First-principles data

Formula, Space group, System, Functional, Remark, D(E) averaged from about 0.4 eV below to about 0.4 eV above EF [states/eV per atom]
hafnium zirconium titanium nitride (HfZr2TiN4), P-6m2, -, vdW-DF-cx, -, 0.297
lanthanum osmium boride (LaOs2B2), Fddd, "substitutional phosphorus impurity at the boron site (P(B)), substitution level 1/12", r2SCAN, -, 0.338
1T-platinum ditelluride, -, "substitutional lutetium impurity at the platinum site (Lu(Pt)), substitution level 1/9", r2SCAN, -, 0.363
alpha′-Ag3In, -, "substitutional arsenic impurity at the silver site (As(Ag)), substitution level 1/24", r2SCAN+D3(BJ), -, 0.296
magnesium copper germanide (Mg2Cu3Ge), R-3m, -, TM, -, 0.265
titanium rhodium silicide (Ti2RhSi2), P4/mbm, -, AM05, -, 0.573
strontium palladium aluminum silicide (Sr2Pd3AlSi4), P-4m2, -, r2SCAN, -, 0.352
B2 cobalt aluminide, -, "substitutional boron impurity at the aluminum site (B(Al)), doped with 12.5% boron", v2-sregTM, "doubtful: the k-mesh, or the interpolation on it, may be too coarse", 0.476